Calculated properties

Ba-Sn-Bi compound BaSn₂Bi (No. 8) | GGA-PBEsol | density: 7.78 g/cc | DOS at the Fermi level: 0.48 per eV per atom
Sr₆YGa(BO₃)₆ (No. 148) | r²SCAN | volume: 12.2 Å^3/atom